Calculated properties

Formula; Symmetry; Method; Ratio of absorption cross-section to particle volume for a small sphere suspended in water at wavelengths of 400 to 700 nm [μm²/μm³]; Ratio of absorption cross-section to particle volume for a small sphere suspended in water at wavelengths of 700 to 1350 nm [μm²/μm³]
YCuAuGa2; P4/nmm; DFT (r2SCAN); 22; 4.9